DFT-PBEsol predicts that tetragonal GaV2 (I4/mmm, #139) (same cell size and shape as V2Al) has a resistivity ρ at 300 K of 27 μΩ-cm.